Computed values

orthorhombic KNaHg2Cl6 (space group No. 26) / r2SCAN+rVV10 / cell volume per atom 25.6 Å³ per atom
tetragonal TiFeCo4Ge2 (space group No. 123) / r²SCAN / magnetization M 1.00 μ_B/atom